DFT results

We ran LDA on r2SCAN geometries on the stacking fault denoted (3,2) in Zhdanov's notation, lying in the (0001) plane of SiC (P6<sub>3</sub>mc, hexagonal) (4H, Zhdanov sequence along the outward normal of the Si face) and found that its fault-induced potential step ΔV (electron potential energy), crossing towards the cation face is -0.062 eV.